Simulation summary

| compound | system | functional | remark | result |
|---|---|---|---|---|
| baddeleyite (ZrO2) | V_Zr defect, charge -3, spin 1/2, about C1 symmetry, nucleus: O with 2 Zr at 2.06 to 2.12 Å and 1 O at 2.20 Å, with the most spin | r2SCAN on HSE06 geometries | this charge is never the stable one; in a test radical the isotropic part was over 25% off the all-electron value | isotropic hyperfine parameter a for ¹⁷O -88.5 MHz; oxygen-17 anisotropic hyperfine constant b, defined by A∥ = a + 2b -116 MHz |
| the gas-phase reaction WO2(OtBu)2 → WO2(OH)(OtBu) + Me2C=CH2 | - | CCSD(T)//PBE0-D3(BJ) | not checked against measurements | reaction enthalpy at 298 K 80.8 kJ mol⁻¹ |
| reaction RhCp(CO)2* → Rh(cyclo[CCHCHCHCH])(CO)2* + H* on Rh(111) precovered with 3.8 NH per nm² | supercell area of 1.57 nm² | RPBE//rev-vdW-DF2 | - | forward barrier Ea,fwd, referenced to the adsorbed reactant 0.98 eV; transition-state energy referenced to the vapor-phase reactant 0.03 eV; ΔEa,app (covered − clean), with gas-phase reference states 0.28 eV |
| SiH3F adsorbed on the Mo (111) facet | - | detailed balance with unit sticking on r2SCAN+rVV10//rev-vdW-DF2 | the same calculation in rev-vdW-DF2 missed its lab check on binding energies; some starts fell apart, so it may be short-lived | common logarithm of the desorption rate coefficient k_des in s⁻¹ at 200 °C -2.5; common logarithm of the desorption rate coefficient k_des in s⁻¹ at 300 °C 0.8; common logarithm of the desorption rate coefficient k_des in s⁻¹ at 400 °C 3.0 |